Calculated properties

- HfSnGe2O8 in C2/m, N substituting for O (next to 1 Ge, 1 Hf and 1 Sn), 1 in 24: HSE substitution energy 4.91 eV
- MgCu4P2 in P4_2/mnm, no. 136: HSE (remark: doubtful: it includes the strain energy of another functional's geometry) energy of formation -0.28 eV/atom
- magnesium orthovanadate in Cmce, no. 64: GW (G0W0 from r²SCAN) calculated widest gap near the Fermi level 5.963 eV, calculated gap between filled and empty levels 5.963 eV; vs lab value: optical gap 3.85 eV (fundamental absorption boundary, optical absorption)
- ordered Sn0.5Ge0.5 in P2_1, no. 4: GGA-PBEsol energy of formation 0.09 eV/atom
- Sn2PtSe6 in R-3, no. 148, two-dimensional (2D) nanosheet, 2 layers: rev-vdW-DF2 electron affinity 4.95 eV
- ScTe in P63/mmc, Se substituting for Te (site 2 of 2), 1 in 16: r²SCAN+D3(BJ) density of states within about 0.4 eV of the Fermi level 0.644 states/eV per atom
- Ge3Se4 in C2/m, no. 12, (010) facet, 9.3 Å film: HSE calculated band gap 0.00 eV
- ordered Mg0.25Cd0.25Zn0.5Te0.625Se0.375 in Pm, no. 6: GW (G0W0 from r²SCAN) calculated band gap 1.92 eV
- NbVC in P3m1, Ge substituting for C (next to 6 V), 1 in 12: PET-MAD-S 1.6 (machine-learned potential) substitution energy 3.66 eV
- Cd4ZnHgSe5Te in Cm, no. 8: PET-MAD-S 1.6 (machine-learned potential) volume 28.9 Å³/atom
- NaBeP in P4/nmm, no. 129: r²SCAN energy of formation -0.56 eV/atom
- Cr3GaTiSe8 in R3m, neutral Se interstitial, 26-atom cell, from the pure elements: r²SCAN defect formation energy 2.12 eV